BaO3Se [P2_1/m, no. 11] / HSE06+BSE / binding energy of the first direct exciton: 1.217 eV / E_opt (first bright exciton): 4.040 eV / n(589 nm) with excitonic effects: 1.911
O2Si [C2, no. 5], -2.4% (010) biaxial strain / G0W0+BSE / binding energy of the first direct exciton: 1.306 eV / n(589 nm) with excitonic effects: 1.481 [expt.: unstrained O2Si (amorphous): refractive index 1.46 (glass); unstrained O2Si (α-quartz, P3121): exciton binding energy 0.6 eV (single crystal, approximate, absorption edge minus first exciton peak)]
Ca3NbO8V [Cm, no. 8] / HSE06+BSE / binding energy of the first direct exciton: 2.039 eV / E_opt (first bright exciton): 3.789 eV / n(589 nm) with excitonic effects: 1.990
BMgNaO3 [P-1, no. 2] / HSE06+BSE / binding energy of the first direct exciton: 1.075 eV / n(589 nm) with excitonic effects: 1.678